DFT results

Within MACE-MPA-0 (machine-learned potential), PbCaRu$_{2}$O$_{6}$ (I$\bar{4}$2m) (-3% uniaxial strain along [100]) is found to have a volume per atom of 12 Å³ per atom.

FePO$_{4}$-II was studied in DFT-LDA, where its net magnetic moment μ equals 0.8 μB/atom.

Na$_{2}$LiAg$_{2}$F$_{5}$ (Imm2) was studied in HSE06@PBE, where its computed lowest direct bandgap equals 3.275 eV.

In$_{5}$Sb$_{3}$As$_{2}$ (I$\bar{4}$m2) was studied in SCAN, where its ΔE$_{f}$ equals -0.2 eV atom⁻¹.